Calculated properties

| Formula | Space group | Theory | Remark | Enthalpy of mixing ΔH_mix from the P6/mmm end members ScCu2Al3 and ScCu2Ga3 [meV atom⁻¹] |
|---|---|---|---|---|
| ordered ScCu2Al0.5Ga2.5 | Cmmm | optB86b-vdW | doubtful: it includes the strain energy of another functional's geometry | -7.756 |